First-principles data

We ran DFT (r2SCAN) on K2NiF4-type calcium orthosilicate and found that its computed minimum direct energy gap is 5.72 eV.
When strontium chloride hydroxide (Sr(OH)Cl) in P6_3mc, No. 186 is calculated with DFT (r2SCAN), the computed minimum direct energy gap is 5.72 eV.
We ran DFT (r2SCAN) on potassium beryllium phosphate (KBePO4) in Pna2_1, No. 33 and found that its computed minimum direct energy gap is 6.07 eV.
When Sr3P4 in Fdd2 is calculated with r²SCAN+rVV10, the computed minimum direct energy gap is 1.25 eV.
We ran r²SCAN+U on Fe2SrO4 in P2_1/c, No. 14 and found that its computed minimum direct energy gap is 3.44 eV.
When Sr2Hf3S8 in C2/m is calculated with r²SCAN+rVV10, the computed minimum direct energy gap is 2.10 eV and the computed band gap including spin-orbit coupling is 2.01 eV.
We ran DFT (r2SCAN) on TaSr2O3N in Cmcm, No. 63 and found that its computed minimum direct energy gap is 1.39 eV and its computed band gap including spin-orbit coupling is 1.38 eV.
We ran r²SCAN+rVV10 on Fe2CsSe3 in Cmcm, No. 63 and found that its computed minimum direct energy gap is 1.35 eV.
When CaTaSbO6 in P-31c is calculated with DFT (r2SCAN), the computed minimum direct energy gap is 3.85 eV and the computed band gap including spin-orbit coupling is 3.79 eV.
When Cr2PbRb2O8 in R-3m, No. 166 is calculated with DFT (r2SCAN), the computed minimum direct energy gap is 2.90 eV and the computed band gap including spin-orbit coupling is 2.48 eV.
When Ta2SrBa3O9 in P-3m1, No. 164 is calculated with DFT (r2SCAN), the computed minimum direct energy gap is 4.06 eV and the computed band gap including spin-orbit coupling is 3.88 eV.
We ran DFT (r2SCAN) on La2SnO2S3 in Pnma and found that its computed minimum direct energy gap is 2.14 eV and its computed band gap including spin-orbit coupling is 2.10 eV.
We ran DFT (r2SCAN) on GaOF in P4_12_12, No. 92 and found that its computed minimum direct energy gap is 3.79 eV.
We ran r²SCAN+U on NiAsO4 in I4_1md, No. 109 and found that its computed minimum direct energy gap is 0.45 eV.
We ran r²SCAN+rVV10 on fluorite-type barium dichloride and found that its computed minimum direct energy gap is 5.98 eV.
We ran DFT (r2SCAN) on LiBiF4 in I41/a and found that its computed minimum direct energy gap is 5.63 eV and its computed band gap including spin-orbit coupling is 4.55 eV.
We ran r²SCAN+U on NbTiO4 in C2/m, No. 12 and found that its computed minimum direct energy gap is 0.88 eV.
We ran DFT (r2SCAN) on Na2S4O6·2H2O in C2, No. 5 and found that its computed minimum direct energy gap is 3.99 eV.
When Sr5P3F in P6_3/mcm, No. 193 is calculated with r²SCAN+rVV10, the computed minimum direct energy gap is 1.19 eV.
We ran DFT (r2SCAN) on NaNd2IrO6 in P21/c (remark: 4f levels left out) and found that its computed minimum direct energy gap is 0.35 eV.
We ran r²SCAN+U on FeAlO(PO4) in P21/c and found that its computed minimum direct energy gap is 3.30 eV.
When copper cadmium germanium sulfide (Cu2CdGeS4) in I-42m, No. 121 is calculated with DFT (r2SCAN), the computed minimum direct energy gap is 0.76 eV. As measured, Cu2CdGeS4 (orthorhombic, Pmn21) has a band gap of 2.05 eV.
We ran DFT (r2SCAN) on VLiCs2O4 in Cmc2_1, No. 36 and found that its computed minimum direct energy gap is 4.46 eV.
When FeSn2B2O6 in C2/m, No. 12 is calculated with r²SCAN+U+rVV10, the computed minimum direct energy gap is 1.58 eV and the computed band gap including spin-orbit coupling is 1.49 eV.